formula; system; functional; remark; energetically favored charge state with the Fermi level at the top of the valence band of amorphous La2O3 [e]; q at E_F = E_CBM of amorphous La2O3 [e]
a-La2O3/a-SiO2 interface with a nearby oxygen vacancy; site in the amorphous SiO2 film, 4.6 Å off interface 2, CN = 2 (Si); TASK; "one site in one model; shallow levels aren't counted; the defect moves or rebonds away from this site"; 2; -2